Calculated properties

Within RPBE//r2SCAN+rVV10, the reaction GeH3* → GeH2* + H* (decomposition of an adsorbed fragment; the group's H moves to a surface Si atom that is two bonds from its site, and its Ge atom bonds to a surface Si atom that is bonded to its site) at the two atoms of one dimer (Si-GeH3 and Si-H) on otherwise clean Si(001)-2×1 under +3.0% in-plane strain (2.51 nm² supercell) (remark: not checked against measurements; a bare dimer is flat rather than buckled in some state; on this stretched face a flat dimer may be lower) is found to have a reaction energy for forming the product at the most favorable site found of -0.72 eV.
CHCCHCCCHCO* → CHCCHCCCH* + CO* on Ru(101̄1) was studied in r2SCAN+rVV10//rev-vdW-DF2 (remark: not checked against measurements), where its surface reaction energy ΔE, each adsorbate in its own cell equals -0.30 eV.
The reaction SiH2(g) → SiH2* (addition to dangling bonds; the Si atom bridges the two sites) at two neighbouring atoms of a step's edge (bare Si and bare Si) on otherwise H-passivated 4H-SiC(0001̄) surface with bilayer-high steps (2.62 nm² supercell) was studied in rev-vdW-DF2//r2SCAN+rVV10 (remark: not checked against measurements; a structure isn't fully relaxed; its electronic state is in doubt), where its ΔE_rxn from the separated reactants to the product equals -4.13 eV.
Within r2SCAN+rVV10, the reaction Ru(C5H5)* + H2 → RuH* + CpH on TiN(111), with a full layer of O in the places of the next N, and H on one O in three, carrying the product of O-H* + RuCp2 → O-Ru(C5H5)* + CpH (surface cell area 0.93 nm²) (remark: not checked against measurements) is found to have a reaction energy from the separated reactants to the separated products of 3.04 eV and a reaction energy between isolated reactants and isolated products, surface annealed of 2.57 eV.
Within HSE06-D3(BJ)//r2SCAN+rVV10, the reaction O-ZnEt* + O → O-Zn(CH2CH2)* + OH (hydrogen abstraction by a radical; following O-H* + ZnEt2 → O-ZnEt* + C2H6; the grafted Zn is bonded to one O and one OH of the surface) on hydroxylated wurtzite ZnO(0001) (5.6 bridging OH nm⁻²) (1.08 nm² supercell) (remark: not checked against measurements; charge probably enters the slab's conduction band, so it's sensitive to the k-mesh and method; its electronic state is in doubt; the polar slab has an unscreened field) is found to have a reaction energy from separated reactants to separated products of -0.27 eV and an E(separated products, best site found) − E(separated reactants) of -0.38 eV.
Within optB88-vdW//r2SCAN+rVV10, the reaction O-H* + Ru(EtCp)(NC4H4) → O-Ru(NC4H4)* + EtCpH (Ru(EtCp)(NC4H4) = (ethylcyclopentadienyl)(pyrrolyl)ruthenium) on hydroxylated m-ZrO₂(1̄11) slab carrying 4.5 bridging OH per nm² (surface cell area 1.33 nm²) (remark: not checked against measurements) is found to have a reaction energy with the products still adsorbed, referenced to the separated reactants of -0.20 eV, a reaction energy from the separated reactants to the separated products of 1.44 eV, a reaction energy between isolated reactants and isolated products, surface annealed of 0.93 eV and an energy of desorption of the volatile product of 1.64 eV.
the reaction MoO2(CH3C(O)CHC(CH2)O)(acac)* → MoO2(acac)* + CH3C(O)CHC(CH2)O* on Mo(111) (acac: acetylacetonate) was studied in rev-vdW-DF2 (remark: this method puts whole depositions too far uphill), where its surface reaction energy ΔE, each adsorbate in its own cell equals -0.48 eV.
Within optB88-vdW//r2SCAN+rVV10, the reaction Hacac → C5H7O2* + H* (Hacac = acetylacetone (enol)) on (3 NH₂ + 1 NH₃) per 4 top Al atoms on AlN(0001) (surface cell area 1.00 nm²) (remark: not checked against measurements; the polar slab has an unscreened field) is found to have a reaction energy with the products still adsorbed, referenced to the separated reactants of -0.66 eV.
Within rev-vdW-DF2, the reaction Ir(CH2CHCH2)(CH2CCH2)* → Ir(CH2CHCH2)* + CH2CCH2* on Ir(211) (remark: this method puts whole depositions too far uphill) is found to have a surface reaction energy ΔE, each adsorbate in its own cell of -0.18 eV.
Within RPBE//rev-vdW-DF2, Al(CH2CHCH2)Cl2* dissociation into AlCl2* and CH2CHCH2* on the Al/Rh-terminated RhAl(110) surface (remark: this method puts whole depositions too far uphill) is found to have a surface reaction energy ΔE, each adsorbate in its own cell of -0.45 eV.
Within optB88-vdW//rev-vdW-DF2, surface decomposition of SiClI₂* to SiI₂* + Cl* on the Si termination of tetragonal-phase MoSi₂(112) (remark: not checked against measurements; a pose with a barely broken bond is lower) is found to have a surface reaction energy ΔE, each adsorbate in its own cell of -0.45 eV.
The reaction butanal → butanal* (bound by its C and its O) on a-TiO₂ with an OH site density of 4.1 sites/nm² (surface cell area 1.46 nm²) was studied in ωB97M-V//r2SCAN+rVV10 (remark: not checked against measurements; one patch of a glass that a learned potential made), where its reaction energy with the products still adsorbed, referenced to the separated reactants equals -0.76 eV.
the surface reaction NH₂* + O* ⟶ NH* + OH* on the Rh(111) slab was studied in optB88-vdW//rev-vdW-DF2 (remark: not checked against measurements), where its surface reaction energy ΔE, each adsorbate in its own cell equals 0.04 eV.
Within rev-vdW-DF2//r2SCAN+rVV10, the reaction O-AlMe2* + O3 → O-AlMe(CH2-OOOH)* (oxidant's insertion; following O-H* + AlMe3 → O-AlMe2* + CH4; the grafted Al is bonded to one O and one OH of the surface) on hydroxylated α-Al2O3(0001), with 15.3 bridging OH per nm² (1.37 nm² cell) (remark: not checked against measurements) is found to have a reaction energy at the most stable site found, from separated reactants to product of -2.36 eV.
Within rev-vdW-DF2, Ti(CH₃)Cl(ads) → TiCl(ads) + CH₃(ads) on C54-phase TiSi₂(111) with Si termination (remark: this method puts whole depositions too far uphill) is found to have a surface reaction energy ΔE, each adsorbate in its own cell of -0.40 eV.
The reaction Ru(tmm)(CO)3 → Ru(tmm)(CO)2* + CO (Ru(tmm)(CO)3 = tricarbonyl(trimethylenemethane)ruthenium) at a full inhibitor layer of CF3COOH (bound by CF3COOH + OH* → C2O2F3* + H2O; 3.4 per nm²), less one molecule per cell, on amorphous SiO2 with 4.1 OH per nm² (1.45 nm² cell) was studied in optB88-vdW//r2SCAN+rVV10 (remark: not checked against measurements; one patch of a glass that a learned potential made; the slab has a lower form), where its reaction energy with the products still adsorbed, referenced to the separated reactants equals 0.78 eV and its reaction energy from the separated reactants to the separated products equals 1.01 eV.